Compound; Symmetry; System; Functional; Result
bismite (bismuth sesquioxide); -; Na_{i} center; the study of a defect (r2SCAN, against HSE06's band edges); "defect formation energy E_f (EF at midgap, most favorable chemical potentials) 1.00 eV; mid-gap formation enthalpy ΔHf of the Na interstitial (Δμ_Na = 0 relative to the element) -0.64 eV"
scheelite-type hafnium germanate; -; Cu_{i} center; the study of a defect (r2SCAN, against HSE06's band edges); "defect formation energy E_f (EF at midgap, most favorable chemical potentials) 4.04 eV; interstitial formation energy at mid-gap (elemental reference) 4.04 eV"
trigonal Al5Ga4Sb9; P3m1; H_{i} center; the study of a defect (r2SCAN+rVV10, against HSE06's band edges); defect formation energy E_f (EF at midgap, most favorable chemical potentials) 1.62 eV
monoclinic Al2GeO5; C2/c; F_{i} center; the study of a defect (r2SCAN, against HSE06's band edges, with one trapped carrier's self-interaction removed); "defect formation energy E_f (EF at midgap, most favorable chemical potentials) 4.64 eV; mid-gap formation enthalpy ΔHf of the F interstitial (Δμ_F = 0 relative to the element) 1.41 eV"
monoclinic CuKO12U2V2; Pc; N_{O} center; the study of a defect (r2SCAN, against HSE06's band edges, with one trapped carrier's self-interaction removed); defect formation energy E_f (EF at midgap, most favorable chemical potentials) 3.26 eV
tetragonal AsDyOZn; P4/nmm; H_{i} center; the study of a defect (r2SCAN, against HSE06's band edges); defect formation energy E_f (EF at midgap, most favorable chemical potentials) 1.80 eV
triclinic Cu2Se3Si; P1; H_{i} center; the study of a defect (r2SCAN, against HSE06's band edges); defect formation energy E_f (EF at midgap, most favorable chemical potentials) 1.43 eV
behierite (tantalum orthoborate); -; Au_{i} center; the study of a defect (r2SCAN, against HSE06's band edges); "defect formation energy E_f (EF at midgap, most favorable chemical potentials) 8.67 eV; mid-gap formation enthalpy ΔHf of the Au interstitial (Δμ_Au = 0 relative to the element) 8.67 eV"
tetragonal Al6As4MgSe4; I-42m; Be_{Al} center; the study of a defect (r2SCAN+rVV10, against HSE06's band edges, with one trapped carrier's self-interaction removed); defect formation energy E_f (EF at midgap, most favorable chemical potentials) 0.72 eV
T2-Al2C2Mg; -; B_{C} center; the study of a defect (r2SCAN+rVV10, against HSE06's band edges); defect formation energy E_f (EF at midgap, most favorable chemical potentials) 1.09 eV
Cu2Hg2Be3SiTe8; C2; interstitial H; the study of a defect (r2SCAN, against HSE06's band edges); defect formation energy E_f (EF at midgap, most favorable chemical potentials) 1.36 eV
Ru4GeSi5; Pca21; P on Si's site; the study of a defect (r2SCAN, against HSE06's band edges); defect formation energy E_f (EF at midgap, most favorable chemical potentials) 0.36 eV
Mg3CdS4; P-43m; Tl on Cd's site; the study of a defect (r2SCAN, against HSE06's band edges); defect formation energy E_f (EF at midgap, most favorable chemical potentials) 0.41 eV
MgCdZn2S4; P-4m2; N on S's site; the study of a defect (r2SCAN, against HSE06's band edges, with one trapped carrier's self-interaction removed); defect formation energy E_f (EF at midgap, most favorable chemical potentials) 2.16 eV
monoclinic As5B8P2Sb; Pm; H_{i} center; the study of a defect (r2SCAN, against HSE06's band edges); defect formation energy E_f (EF at midgap, most favorable chemical potentials) 2.34 eV
AgCuGaAlS4; I-4; P on S's site; the study of a defect (r2SCAN+rVV10, against HSE06's band edges); "defect formation energy E_f (EF at midgap, most favorable chemical potentials) 0.96 eV; acceptor-related emission peak energy 1.29 eV; classical capture barrier 2.67 eV"